F6K2Zr (space group P-62m), constrained to the K2UF6 lattice by PBEsol => B0 31 GPa
BiBr2I (space group C2/m) by HSE06+D3 => B0 9 GPa